DFT results

Within r2SCAN meta-GGA, the trigonal Al3Pd2(10-10) surface in P-3m1 (D513 structure, 18.2 Å slab, cut between atomic planes 1.22 Å apart, with Al outermost on one side and Pd and Al on the other, reconstructed in a cell of 5.16 × 8.43 Å, on the side cut with Pd and Al outermost, for the Al atom 0.14 Å below the outermost atom) is found to have a Bader charge of 1.49 e and a shortest Al-Pd distance of 2.51 Å.
Within optB88-vdW//rev-vdW-DF2, the reaction AlH(N(CH3)3)* → Al(N(CH3)3)* + H* on Al/Cu-terminated θ-CuAl2(101) (remark: this method puts whole depositions too far uphill) is found to have a reaction energy (each species adsorbed separately) of -0.14 eV.
wurtzite ZnO with Zr on 2.08% of the cation sites and compensating vacancies on 2.08% of the cation sites (stress-free, one quasi-random Zn46ZrO48 cell, uniform polarization reversal through the layered hexagonal structure) was studied in r2SCAN+rVV10, where its mean travel of the anions relative to the cations equals 1.168 Å and its effective charge of an anion over its travel equals -1.99 e.
Within r2SCAN meta-GGA, As on B's site next to Be on B's site in cubic BAs in F-43m (in its lowest form at each charge) (remark: not checked against measurements) is found to have a transition level above valence band (0/-1) of 1.26 eV, a pressure coefficient of the transition level's height above the valence band (0/-1) of 2 meV/GPa and a pressure coefficient of the transition level's depth below the conduction band (0/-1) of -9 meV/GPa.
Within r2SCAN meta-GGA, vanadium at an interstitial site in cubic hafnium(III) nitride in Fm-3m is found to have a Bader charge of V of 0.74 e, a magnetic moment of V of 0 μB, a relaxation volume of 20.4 Å³, a shortest V-N distance of 1.96 Å and a shortest V-Hf distance of 2.12 Å.
The band of the C-O stretch of O bonded to C and W (mixed with the antisymmetric deformation of CH3 bonded to C; the higher in wavenumber of 2 such; one mode per cell) at the reacting site after the step Ru(dmbd)(CO)3 → Ru(dmbd)(CO)2* + CO* (dmbd = 2,3-dimethylbutadiene) on bare (110)-oriented W (1.1 nm² supercell) was studied in r2SCAN+rVV10 (remark: such values missed their lab check in r2SCAN+rVV10; the product may have lower forms), where its harmonic wavenumber equals 1446 cm-1.
solid Re(C8H7)(CO)3 (C8H7 has SMILES C1=Cc2ccc[c-]2C1) (crystalline molecular solid, P-1 symmetry, primitive-cell Z = 2) was studied in rev-vdW-DF2, where its density equals 2.507 g/cm³ and its lowest optical phonon wavenumber at Γ equals 25 cm-1.
An O atom (in O2; bonded to O; accepting an H bond from N) of reacted O3 (split into H2NO (with NH2 from the slab, with no bond to the surface) and O2 (on Si)) on Si3N4(10-10) (β phase, NH2: 4.5 nm⁻², NH: 4.5 nm⁻²) (adsorbed at an areal density of 0.76/nm²) was studied in r2SCAN+rVV10 (remark: other products may be lower), where its bond length O-O equals 1.41 Å, its hydrogen-bond length from H to its acceptor (accepted from N) equals 2.20 Å and its height above the adsorbate-free surface's top heavy atom equals 0.4 Å.